Simulation summary

compound	space group	system	functional	isotropic ¹³C hyperfine coupling a [MHz]	axial ¹³C hyperfine coupling b (A∥ = a + 2b) [MHz]	net spin on the atom (in its Voronoi cell) [electrons]
4H-SiC	P63mc	Mg on Si's site next to Si on C's site, 4H polytype, charge -1, spin 1/2, on the quasi-cubic site of C and the quasi-cubic site of Si, about C3v symmetry, nucleus: C with 3 Si at 1.81 to 1.84 Å and 1 Mg at 2.03 Å, 3.17 Å from the atom with the most spin, mean of 3 alike	DD-PBE0 on HSE06 geometries	22.9	6.22	0.064